Simulation summary

TiSi (space group Pnma), Co migration by the vacancy mechanism, on Si's site, paired with a vacancy of Si, axes b < c < a, rich limits set by the pure elements or spontaneous vacancies, ignoring other compounds
functional: optB86b-vdW on r²SCAN geometries
remark: the same calculation in r2SCAN missed its lab check; diffusion in real samples may be far faster
activation energy of diffusion with equilibrium vacancies (Ti-rich): 3.63 eV
activation energy of diffusion with equilibrium vacancies (Si-rich): 5.18 eV